{"formula": "O_i point defect near the interface of a-Al2O3 on a-SiO2", "case": "2.6 Å into the amorphous Al2O3 from interface 1, bonded to 1 Al + 1 Si at charge +1, bonded to 1 Al + 1 Si at charge -2", "xc": "DFT-HSE06", "remark": "one site in one model; the defect moves or rebonds away from this site", "total spin magnetization in charge state +1 [Bohr magnetons]": 1, "shortest bond length of the O atom, to Si, charge state +1 [angstrom]": 1.598, "IAO-based partial atomic charge on O at total charge +1 [e]": -0.91, "Hirshfeld spin moment of the O atom carrying the most spin, charge state +1 [Bohr magnetons]": 0.55}
{"formula": "amorphous ternary oxide containing indium and zinc in a mole ratio of 2 to 1", "case": "Zn atom (bonded to 4 O; 3.75 Å from the defect) at an O vacancy (charge 0; the missing O was bonded to 3 In; nearest metals In at 1.3 Å, In at 1.7 Å, In at 3.4 Å, Zn at 3.5 Å and In at 3.5 Å)", "xc": "HSE06 on r2SCAN geometries", "remark": "such values missed their lab check; a learned potential made the glass; the structure isn't a minimum in HSE06; it may ionize in a larger cell; includes a lasting rearrangement of the glass", "C_Q(⁶⁷Zn) [MHz]": 23.0}
{"formula": "HfZrO4", "sg": "Pc", "case": "La on Zr's site next to W on Hf's site, polar orthorhombic phase, Hf and Zr in alternate (001) planes, charge -1, spin 1, about C1 symmetry, nucleus: Hf with 7 O at 2.05 to 2.24 Å, 3.5 Å from the atom with the most spin", "xc": "PBEsol on HSE06 geometries", "remark": "hardly checked against measurements for such a metal; the isotropic part lacks core polarization", "A_iso(¹⁷⁷Hf) [MHz]": 6.03, "¹⁷⁷Hf anisotropic hyperfine parameter b (A∥ = a + 2b) [MHz]": 0.37}
{"formula": "HCOOH* → CHOH* + O* step on the (0001) facet of Ru precovered with 1.3 COD per nm²", "case": "1.59 nm² cell, cod: 1,5-cyclooctadiene", "xc": "harmonic transition-state theory on optB88-vdW//rev-vdW-DF2", "remark": "the same calculation in rev-vdW-DF2 missed its lab check on clean surfaces' barriers; an adsorbed state may be short-lived", "log10 of the reverse rate coefficient in s⁻¹ per surface site at 300 °C, for unit coverages of the reacting species": 2.7}
{"formula": "hydroxylated wurtzite ZnO(0001) surface with 5.6 OH per nm² in bridge sites", "case": "Si atom (in H8NSi3; bonded to 4 H and N) of reacted trisilylamine (split into H8NSi3 (on O and Zn) and H (on Zn)), coverage 0.92 per nm²", "xc": "r2SCAN ΔSCF on r2SCAN+rVV10 geometries", "remark": "its lab check passed, but had no case like this; the slab has an unscreened polarization field; the slab's own field lowers the top's lines by roughly 0.2 eV against the substrate's; other products may be lower", "BE(Si 2p3/2) relative to E_vac of the surface prior to adsorption (single-line experimental calibration) [eV]": 104.04}
{"formula": "rutile SnO2", "sg": "P4_2/mnm, No. 136", "case": "Fe on the Sn site, in its lowest form at each charge", "xc": "DFT-HSE06", "remark": "not checked against measurements", "relaxation volume ΔV_rel of the 0 charge state [Å³]": -5.1}
{"formula": "β-Si3N4", "sg": "P6_3/m, No. 176", "case": "complex formed by Ge on the Si site and a Si-on-N antisite defect, charge +2, Cs symmetry, local vibrational mode: the 3rd highest of 3, mostly of atoms other than the defect's Si, in a phonon gap", "xc": "DFT-r2SCAN", "remark": "its lab check passed, but had no case like this; may lie within the host's longitudinal optical band", "²⁸Si→³⁰Si isotope shift of the harmonic frequency for the defect's Si atom [cm^-1]": -0.5}
{"formula": "C on Ga's site near the interface of Al2O3 on cation-terminated In0.5Ga0.5As(001)", "case": "2.9 Å into the In0.5Ga0.5As from interface 1, the upper cation-terminated (001) face of In0.5Ga0.5As against Al2O3", "xc": "DFT-r2SCAN", "remark": "one site in one model; shallow levels aren't counted; includes a wider rearrangement of the stack", "q (E_VBM ≤ EF ≤ E_CBM, In0.5Ga0.5As) [e]": 1}
{"formula": "zinc-blende ZnS", "sg": "F-43m", "case": "interstitial C, in the growth that favours it most, with chemical potentials relative to the elements of 0 eV for C", "xc": "r2SCAN with HSE06 band edges", "remark": "a lower state may be missing; an unsure finite-size correction; not checked against measurements", "charge-state +3 formation energy (EF at the VB maximum) [eV]": 3.16}
{"formula": "an extra O atom in amorphous W4N", "case": "in one cell, at the most stable site, with nearby atoms W 2.07, W 2.11, W 2.11, W 2.23 Å away, without zero-point energy", "xc": "DFT-r2SCAN", "remark": "not checked against measurements; a most stable site has a host atom moved to another place, and a lower one may have been missed; a learned potential made the glass", "solution energy per atom at the most stable site relative to triplet O2 gas [eV]": -3.02}
{"formula": "slab model of the antipolar orthorhombic Pbca ZrO2 (010) surface (free-standing, 6 cation layers)", "case": "indexed on a 10.1 × 5.3 × 5.1 Å cell, bare", "xc": "LDA on r2SCAN+rVV10 geometries", "remark": "not checked against measurements; it may have no barrier to the lower form; only metastable", "specific surface energy (mean of both faces) [J/m²]": 1.80, "energy with respect to the bulk monoclinic (P21/c) phase [meV per cation]": 505.4, "absolute difference in E_vac between the top and bottom surfaces [eV]": 0.00}
{"formula": "cubic Cu", "sg": "Fm-3m, No. 225", "case": "Ni_Cu + N_i defect complex, 108-site supercell, 1.80 Å apart, sharing 4 host neighbours, N beside 5 Cu", "xc": "PBEsol on rescaled r2SCAN geometries", "remark": "not checked against measurements", "binding energy Eb (positive values indicate an attractive interaction) [eV]": 0.355}
{"formula": "amorphous In-Ga-Zn oxide (In:Ga:Zn = 1:4:1)", "case": "O atom (bonded to 1 In and 2 Ga; 3.43 Å from the defect) at an O vacancy holding one H (charge +1; as H on metal; the missing O was bonded to 3 Ga; nearest metals Ga at 1.8 Å, Ga at 2.0 Å, Ga at 2.5 Å, Ga at 3.4 Å and In at 3.6 Å)", "xc": "LAK on r2SCAN geometries", "remark": "such values missed their lab check; a learned potential made the glass", "C_Q(¹⁷O) [MHz]": 3.52}
{"formula": "amorphous HfF4", "case": "ligand transfer F* + Al(C2H5)3 → C2H5* + AlF(C2H5)2, which hands C2H5 to a top Hf atom (originally bonded to 6 F), 1.39 nm² cell", "xc": "r2SCAN+rVV10", "remark": "one site of one small amorphous model", "QTAIM charge of the reacting F atom in the transition state [e]": -0.85, "QTAIM charge of the reacting Hf atom in the transition state [e]": 2.78, "QTAIM charge of the reacting Al atom in the transition state [e]": 2.39, "QTAIM charge of the reacting C atom in the transition state [e]": -0.52}
{"formula": "baddeleyite-type HfO2", "case": "complex formed by Si on the Hf site and Li in an interstitial position, in its lowest form at each charge", "xc": "DFT-HSE06", "remark": "not checked against measurements", "hydrostatic strain-induced shift in formation energy for charge state q = -1 at ΔV/V = -1.5%, with EF at the valence band maximum [meV]": 197, "hydrostatic strain-induced shift in formation energy for charge state q = -1 at ΔV/V = +1.5%, with EF at the valence band maximum [meV]": -179, "formation energy at -2% (001) biaxial strain relative to the unstrained crystal, charge state -1, Fermi level at the valence band maximum [meV]": 430, "formation energy at +2% (001) biaxial strain relative to the unstrained crystal, charge state -1, Fermi level at the valence band maximum [meV]": -428, "formation energy relative to the unstrained crystal at -1% strain under [100] uniaxial stress, charge -1, Fermi energy at the valence band edge [meV]": 131, "formation energy relative to the unstrained crystal at +1% strain under [100] uniaxial stress, charge -1, Fermi energy at the valence band edge [meV]": -139}
{"formula": "β-Ga2O3", "sg": "C2/m, No. 12", "case": "complex formed by Hf on the Ga site and Li on the Ga site, charge 0, spin 1/2, on the Ga site with 6 O at a mean 2.00 Å and the Ga site with 6 O at a mean 2.00 Å, about C1 symmetry, nucleus: Li with 6 O at 1.98 to 2.15 Å, part of the defect, 2.13 Å from the atom with the most spin", "xc": "DFT-HSE06", "isotropic hyperfine constant a(⁷Li) [MHz]": -1.61, "lithium-7 axial hyperfine parameter (A∥ − a_iso)/2 [MHz]": 2.58, "⁷Li quadrupole coupling constant (QCC) [MHz]": 0.14, "Voronoi atomic spin population ρ [electrons]": -0.001}
{"formula": "Mo-for-Al substitution at the Σ5 (210)[001] symmetric tilt grain boundary in RuAl of CsCl type", "case": "substituting for Al 3.5 Å from the boundary plane, one solute atom per 1.19 nm²", "xc": "DFT-r2SCAN", "remark": "not checked against measurements", "impurity segregation energy with respect to a substitutional lattice site in bulk RuAl (negative if bound) [eV]": 0.24}
{"formula": "F-covered amorphous SiO2 (4.1 F atoms/nm²)", "case": "etch step (*O)3SiF + Cl2(g) → (*O)2SiClF + *OCl (Cl2 breaking the Si-O back bond), at a site where one Si atom starts bonded to F at 1.56, O at 1.61, O at 1.62, O at 1.63 Å, 1.45 nm² cell", "xc": "r2SCAN+rVV10", "remark": "one patch of a glass that a learned potential made; one site of one small amorphous model; the surface is metastable, as it has a lower form", "new Si–Cl bond length in the product [angstrom]": 2.00, "new O–Cl bond length in the product [angstrom]": 1.69}
{"formula": "Si(110) with a monolayer of H (one on each outermost Si atom)", "case": "etch step (*Si)(*SiH)Si(OH)2 + H2O(g) + H2O(g) → (*Si)Si(OH)3 + *SiH2 + H2O(g) (H2O breaking the Si-Si chain bond, with a second H2O as the proton's relay; once the site has reacted with 1 H2O), 1.25 nm² cell", "xc": "transition-state theory on HSE06-D3(BJ)//r2SCAN+rVV10 with a CCSD(T) cluster correction", "remark": "r2SCAN+rVV10 missed its lab check on barriers", "decadic logarithm of the barrier-crossing rate constant in s⁻¹ from the adsorbed state at 25 °C": -23.2, "decadic logarithm of the barrier-crossing rate constant in s⁻¹ from the adsorbed state at 250 °C": -8.5, "decadic logarithm of the barrier-crossing rate constant in s⁻¹ from the adsorbed state at 600 °C": -0.7}
{"formula": "single adsorbed Pt atom on Pt(111) with N coadsorbed at 0.25 ML", "xc": "transition-state theory on PBEsol with r2SCAN+rVV10's prefactor", "remark": "not checked against measurements; the added element's arrangement is assumed", "single-path hopping rate in the most favourable direction at 25 °C [s⁻¹]": 30000, "single-path hopping rate in the most favourable direction at 100 °C [s⁻¹]": 1.2e+06, "single-path hopping rate in the most favourable direction at 250 °C [s⁻¹]": 8.6e+07, "single-path hopping rate in the most favourable direction at 400 °C [s⁻¹]": 9e+08}
{"formula": "Zr adatom on a free-standing 1T-HfSe2 monolayer with a nearest-neighbour Se divacancy across the layer, one vacancy in the top and one in the bottom face", "case": "at the transition state for passing through", "xc": "r2SCAN+rVV10", "out-of-plane distance from the center plane of the sheet [angstrom]": 1.18, "Zr Bader charge [e]": 0.83, "nearest-neighbor Zr–Se distance [angstrom]": 2.82, "nearest-neighbor Zr–Hf distance [angstrom]": 2.82, "deformation energy, E_def, of the 2D sheet [eV]": 1.00}
{"formula": "orthorhombic Sb2Se3", "case": "W in an interstitial position", "xc": "G0W0@r2SCAN + r2SCAN+rVV10 relaxation energies", "remark": "a lower state may be missing; spin-orbit coupling matters here, and is left out; less sure for a partly filled d or f shell; a charge may not be stable; not converged with the cell's size; not checked against measurements", "(3-/4-) transition level above the valence band [eV]": 1.18}
{"formula": "first intermediate in the aqueous cleavage of the Si-N bond of Si(OSiH3)2(NH2)-NHSiH3 (a cluster model of silicon oxynitride) by water (helped by NH3)", "case": "3 further explicit waters, etchant at 1 mol/L, associative path; at this point: adduct", "xc": "ωB97M-V/SMD//B3LYP-D4", "Si–N(leaving group) Wiberg bond index": 0.74, "intrinsic atomic orbital partial charge on the central silicon atom [e]": 1.76, "IAO charge on the leaving N [e]": -1.17}
{"formula": "aqueous conversion of [Ru(C3H2O4)2(H2O)2]²⁻ (octahedral, singlet, ligand bound by 4 carboxyl O) to [Ru(C3H2O4)2(H2O)3]²⁻ (octahedral, singlet, ligand bound by 3 carboxyl O)", "case": "balanced by liquid water; ligand, in any protonation state: malonate", "xc": "ωB97M-V/SMD//B3LYP-D4 with no outer waters", "remark": "not checked against measurements", "standard-state Gibbs free energy change (25 °C) [kJ/mol]": 18.9}